DFT results

Q: What does r2SCAN+U give for Cu3Be4Al5O16 [P-1] (remark: the magnetic order is undecided)?
A: The magnetic moment per atom is 0.07 μB per atom.

Task: estimate the hybrid DFT (HSE06) result for Sr2AlO3Cl [P4/nmm].
Answer: computed band gap Eg 5.36 eV